1. SiO2(101) (α-cristobalite, 4.9 single silanols/nm²), reaction O-SiH3* + OH → O-SiH2* + H2O (hydrogen abstraction by a radical; following O-H* + SiH3(NiPr2) → O-SiH3* + HNiPr2; the grafted Si is bonded to one O of the surface), 1.63 nm² cell: RPBE//r²SCAN+rVV10 (remark: not checked against measurements; no saddle was found) overall ΔE‡ including the desorption step (greatest rise from any state to any that follows it) 0.27 eV
2. substitutional aluminum on the silicon site in the vicinity of the polar-face 4H-SiC/SiO2 interface, 3.2 Å into the 4H-SiC from interface 1, the Si face, (0001), of 4H-SiC against SiO2, at a site bonded to 4 C, Fermi level at the VBM of 4H-SiC, against fcc Al and Si: HSE (remark: one site in one model; a hybrid's energy for a metal is a doubtful reference; not checked against measurements) E^f (q = -1) 2.15 eV